Calculated properties

cubic TiN (space group No. 225), Be interstitial migration
functional: r²SCAN
Bader charge of Be (in the lowest state): 1.65 e
magnetic moment of Be (in the lowest state): 0 μB
relaxation volume (in the lowest state): 8.4 Å³
shortest Be-N distance (in the lowest state): 1.70 Å
shortest Be-Ti distance (in the lowest state): 2.14 Å

protolytic elimination of HF from SiF3OH + H2O to form SiF2(OH)2 in the gas phase
functional: transition-state theory with Eckart tunneling on PBE0-D3(BJ)//ωB97X-D3(BJ)
remark: the same calculation in ωB97M-V missed its lab check on rates
log10 of the rate constant in cm³ molecule⁻¹ s⁻¹ (100 °C, high-pressure limit): -26.6
log10 of the rate constant in cm³ molecule⁻¹ s⁻¹ (200 °C, high-pressure limit): -24.0
log10 of the rate constant in cm³ molecule⁻¹ s⁻¹ (300 °C, high-pressure limit): -22.2
log10 of the rate constant in cm³ molecule⁻¹ s⁻¹ (400 °C, high-pressure limit): -21.0

α-Al2O3(0001), initially bare, with O replaced by 2 F at 5.1 per nm², recoil ejection of AlF from the surface, AlF given 7.644 eV along the outward surface normal as one unit, bound by 2 Al-O and 2 Al-F bonds, Al 1.15 Å beneath the top atom, 1.37 nm² cell, T = 0 K, one MD run, leaving fragment counted as the kicked atoms and any ligands that stayed on them, without those that detached
functional: r2SCAN molecular dynamics
remark: may be off, as the trajectory didn't conserve energy well
magnetic moment within the departing fragment's atomic spheres (at 231.74 fs): 0.00 μB

hexagonal Pd2Si (space group No. 189), Fe2P-type crystal, [0001] shear loading on (11-20), cell otherwise free to relax
functional: r²SCAN
shear modulus (at small strain): 104 GPa

a-In–Ga–Zn–O with cation ratio In:Ga:Zn = 1:4:1, 14 O atoms (those within 4 Å of the defect) at interstitial H (charge -1; as H on metal; nearest metals In at 1.8 Å, In at 3.0 Å, Ga at 3.1 Å, Ga at 3.2 Å and Ga at 3.2 Å)
functional: r²SCAN
remark: not checked against measurements; a learned potential made the glass; usually not the lowest form at this charge; includes a lasting rearrangement of the glass; without the cell's charged background, about 0.2 eV higher per unit of positive charge
mean initial-state O 1s binding-energy shift (relative to the same atoms without the defect): -0.04 eV

bare Au(111), ordered monolayer of C6H6O (R-OH → RO* + ½ H2, R = phenyl)
functional: optB88-vdW on rev-vdW-DF2 geometries
remark: this kind of calculation missed its lab check; without the herringbone reconstruction
packing density with the lowest energy per molecule (out of 3.43, 3.92 and 4.58): 3.92 molecules/nm²

non-crystalline Ta2O5 carrying 4.7 OH per nm² of surface, N atom (in C8H19N2Ta; bonded to 2 C and Ta) of the adsorbed product of the step O-H* + O-Ta(NtBu)(NEt2)2* → (O)2Ta(NtBu)(NEt2)* + HNEt2 (earlier: Ta(NtBu)(NEt2)3 binds at O-H and loses NEt2 as HNEt2), coverage 0.79 × 10¹⁴ cm⁻²
functional: HSE06 ΔSCF on r2SCAN+rVV10 geometries
remark: its lab check passed, but had no case like this; one small patch, and a learned potential made the glass; the surface is metastable, as it has a lower form; the product may have lower forms
core-level N 1s binding energy (from the vacuum level of the adsorbate-free surface, calibrated to one measured line): 402.47 eV

cubic Co (space group No. 225), Br_i, ferromagnetic, preferred site, Br source HBr, by-product H2
functional: PBEsol on rescaled RPBE geometries
remark: not checked against measurements; the small cell strains the interstitial, raising its energy
solution energy (without zero-point energy): 6.25 eV
solution energy (with zero-point energy from RPBE): 6.26 eV

cubic Y2O3 (space group No. 206), Cu_Y, charge +2, spin 1, on the Y site with 6 O at a mean 2.28 Å, about C1 symmetry, nucleus: Cu with 4 O at 1.85 to 1.90 Å, part of the defect, 3.05 Å from the atom with the most spin
functional: PBEsol on HSE06 geometries
remark: transition-metal guests' couplings missed their lab check; a lower, rearranged state exists
isotropic ⁶³Cu hyperfine coupling a: -0.97 MHz
axial ⁶³Cu hyperfine coupling b (A∥ = a + 2b): 6.89 MHz

2H-AlN, (Ca_Al–Ca_Al) defect complex, charge -1, spin 1/2, about Cs symmetry, nucleus: Al with 4 N at 1.87 to 1.90 Å, 4.5 Å from the atom with the most spin, mean of 2 alike
functional: HSE
net spin on the atom (in its Voronoi cell): 0.004 electrons
net p spin on the atom (in its PAW sphere): 0.003 electrons
net d spin on the atom (in its PAW sphere): 0.001 electrons

α-cristobalite SiO2(101) with 4.9 single silanols per nm², reaction O-W(NtBu)2(NMe2)* + H → O-W(NtBu)2(NMeCH2)* + H2 (hydrogen abstraction by a radical; following O-H* + W(NtBu)2(NMe2)2 → O-W(NtBu)2(NMe2)* + HNMe2; the grafted W is bonded to one O of the surface), 1.63 nm² cell
functional: r2SCAN+rVV10
remark: charges from the smooth valence density
Bader charge of the reacting C atom at the transition state: 0.36 e

3C-SiC (space group No. 216), Ni_Si, 3C polytype, charge +1, spin 1/2, about C3v symmetry, nucleus: C with 4 Si at 1.88 to 1.89 Å, 4.72 Å from the atom with the most spin, mean of 3 alike
functional: DD-PBE0 on HSE06 geometries
isotropic ¹³C hyperfine coupling a: 8.93 MHz
axial ¹³C hyperfine coupling b (A∥ = a + 2b): 2.72 MHz
net spin on the atom (in its Voronoi cell): 0.024 electrons